[r2SCAN] Sn2InLiCl6 (space group R3): r2SCAN gap without the coupling = 2.67 eV
[r2SCAN] InCuPtPd (space group Pmmm): field gradient Vzz (Pd) = -7.46 ×10²¹ V/m², field gradient's asymmetry (Pd) = 0.92, quadrupole coupling size (Pd) = 119 MHz, highest NQR line (Pd) = 31.9 MHz, field gradient Vzz (Cu) = -3.03 ×10²¹ V/m², field gradient's asymmetry (Cu) = 0.39